| Compound | Symmetry | System | Functional | Remark | N(E) within ~0.4 eV of E$_{F}$ [states/eV per atom] |
|---|---|---|---|---|---|
| Mg$_{2}$Au$_{3}$Bi | P4/mmm, no. 123 | As atom occupying a Bi lattice site, on 1 of 4 sublattice sites | r²SCAN+SOC | - | 0.366 |
| Co$_{2}$HfSi$_{2}$ | I4/mmm, no. 139 | - | r²SCAN+rVV10 | - | 0.466 |
| NbMo$_{15}$ | Pm-3m, no. 221 | neutral Mo vacancy (site 2 of 4), cell size N$_{atoms}$ = 32 | HSE | - | 0.471 |
| Ca$_{2}$RhPt$_{3}$Si$_{4}$ | C222, no. 21 | - | GGA-PBEsol | - | 0.387 |
| IrSn | P-3m1, no. 164 | - | vdW-DF | - | 0.422 |
| Ga$_{4}$Al$_{2}$N$_{3}$As$_{2}$P | R3, no. 146 | - | MS1 | - | 0.092 |
| B8 AlAs | - | - | rMS-RPBEl | doubtful | 0.188 |
| 2H-TaSe$_{2}$ | - | Sb atom occupying a Se lattice site, x_Sb = 6.25% | MS0 | doubtful: the cells may differ in a second way, such as a distortion that only some of them made, so their differences needn't come from the stated change | 0.636 |